cyclic adsorbate cyclo[C(CH3)(NCH3)N(CH3)SiH] on a Co(0001) slab; rev-vdW-DF2 (remark: some starts fell apart, so it may be short-lived); shortest N–Co bond length between adsorbate and surface 1.96 Å; shortest C–Co bond length between adsorbate and surface 2.09 Å; shortest Si–Co bond length between adsorbate and surface 2.15 Å; shortest H–Co bond length between adsorbate and surface 1.59 Å; max. C-N bond length (adsorbate) 1.49 Å; carbon–carbon bond length in the adsorbate 1.53 Å
SiIN(C(CH3)(NCH3))(CH3) fragment on Co–Si-terminated CoSi (100); rev-vdW-DF2 (remark: an adsorbate has partly split; close to its periodic image, so may depend on the cell's size); shortest N–Co bond length between adsorbate and surface 2.02 Å; shortest Si–Co bond length between adsorbate and surface 2.20 Å; shortest Si(adsorbate)–Si(surface) bond length 2.49 Å; shortest I–Co bond length between adsorbate and surface 2.64 Å; shortest I–Si bond length between adsorbate and surface 3.03 Å; max. C-N bond length (adsorbate) 1.47 Å